Simulation summary

Q: What does hybrid DFT (HSE06) give for tetragonal Rh<sub>3</sub>Pt<sub>12</sub>Cu (P4/mmm)?
A: The density of states within about 0.4 eV of the Fermi energy is 1.054 states/eV per atom.

Q: What does r2SCAN+D3(BJ)-ATM+SOC give for tetragonal SrCuIn<sub>3</sub> (I4mm)?
A: The density of states within about 0.4 eV of the Fermi energy is 0.375 states/eV per atom.

Q: What does vdW-DF-cx give for rhombohedral Zr<sub>2</sub>IrCo<sub>3</sub> (R-3m)?
A: The density of states within about 0.4 eV of the Fermi energy is 1.210 states/eV per atom.

Task: estimate the SG4 result for neutral Ag on the Ga site in tetragonal Pt<sub>2</sub>AgGa (P4/mmm) (calculated in a cell of 32 atoms).
Answer: density of states within about 0.4 eV of the Fermi energy 0.276 states/eV per atom

Q: What does DFT-LDA give for WMo8 (I4/mmm)?
A: The density of states within about 0.4 eV of the Fermi energy is 0.650 states/eV per atom.

Task: estimate the hybrid DFT (HSE06) result for monoclinic Ca<sub>12</sub>Ag<sub>11</sub>PdAl<sub>18</sub> (Cm).
Answer: density of states within about 0.4 eV of the Fermi energy 0.388 states/eV per atom

Q: What does DFT (r2SCAN) give for neutral interstitial N in tetragonal Ti<sub>2</sub>WGe<sub>2</sub> (P4/mbm) (calculated in a cell of 30 atoms)?
A: The density of states within about 0.4 eV of the Fermi energy is 0.498 states/eV per atom.

Task: estimate the DFT (PBEsol) result for a Sb substitutional on Ti in tetragonal Ti<sub>2</sub>Rh (I4/mmm) (5.56% Sb substitution).
Answer: density of states within about 0.4 eV of the Fermi energy 0.659 states/eV per atom

Q: What does DFT-LDA give for a Pt substitutional on Ag (next to 8 Ag and 4 Sn) in orthorhombic Ag<sub>7</sub>In<sub>2</sub>Ga<sub>2</sub>Sn (Cmmm) (1/14 substitution)?
A: The density of states within about 0.4 eV of the Fermi energy is 0.311 states/eV per atom.

Q: What does DFT (r2SCAN) give for a Li substitutional on Ag in tetragonal Mg<sub>2</sub>Sc<sub>3</sub>Ag (P4/mmm) (25% Li substitution)?
A: The density of states within about 0.4 eV of the Fermi energy is 0.962 states/eV per atom.

Task: estimate the DFT (PBEsol) result for the neutral Sn vacancy (site 2 of 3) in orthorhombic Sn<sub>3</sub>Ge<sub>5</sub> (Pmm2) (calculated in a cell of 32 atoms).
Answer: density of states within about 0.4 eV of the Fermi energy 0.240 states/eV per atom

Q: What does r2SCAN+SOC give for a Si substitutional on Sb (site 1 of 3) in orthorhombic Sr<sub>2</sub>Ni<sub>3</sub>AuSb<sub>4</sub> (C222) (1/12 substitution)?
A: The density of states within about 0.4 eV of the Fermi energy is 0.486 states/eV per atom.

Task: estimate the DFT (PBEsol) result for tetragonal W<sub>4</sub>Os<sub>8</sub>Ga<sub>3</sub>Sn (I4/mmm).
Answer: density of states within about 0.4 eV of the Fermi energy 0.719 states/eV per atom

Task: estimate the WC result for a Pd substitutional on Al in B2 RuAl (1/16 substitution).
Answer: density of states within about 0.4 eV of the Fermi energy 0.805 states/eV per atom

Task: estimate the DFT-LDA result for a Zr substitutional on Hf in hexagonal HfB<sub>2</sub> (1/8 substitution).
Answer: density of states within about 0.4 eV of the Fermi energy 0.100 states/eV per atom

Q: What does MS2 give for an Au substitutional on Ni in orthorhombic NiCuGa<sub>4</sub> (Fmmm) (1/4 substitution)?
A: The density of states within about 0.4 eV of the Fermi energy is 0.400 states/eV per atom.